Simulation summary

Task: estimate the DFT-PBEsol result for KAuGa2Te4 [I-4] (remark: doubtful: the cell and its end members may not have kept one structure).
Answer: mixing energy relative to AuGaTe₂ and KGaTe₂ in the I-42d structure 109.8 meV per atom